Simulation summary

r2SCAN meta-GGA run on MnAu4Bi (P4/mmm) finished: absorption of a small sphere in water (400 to 700 nm) = 17 μm²/μm³, absorption of a small sphere in water (700 to 1350 nm) = 3.5 μm²/μm³
r²SCAN+U run on Ba₃Mn₂V₄O₁₄F₂ (C2/m, monoclinic) finished: elastic constant (C44) = 24.5 GPa, elastic constant (C55) = 39.6 GPa, elastic constant (C66) = 30.3 GPa, elastic constant (C15) = -9.1 GPa, elastic constant (C25) = -15.3 GPa, elastic constant (C35) = -2.2 GPa
r2SCAN meta-GGA run on Sr₂Cu₂GaAlO₇ (Ima2, orthorhombic) finished: energy above hull = 78 meV/atom, cohesive energy = 5.10 eV/atom, density = 5.29 g/cm³
r²SCAN+rVV10 run on Cs₂TcP₂ (Ibam, orthorhombic) finished: electrons per atom (filled shells, Cs 5p) = 5.9, band centre from the Fermi level (filled shells, Cs 5p) = -10.54 eV, electrons per atom (filled shells, Tc 4d) = 6.2, band centre from the Fermi level (filled shells, Tc 4d) = -3.23 eV, electrons per atom (filled shells, P 3p) = 3.9, band centre from the Fermi level (filled shells, P 3p) = -3.35 eV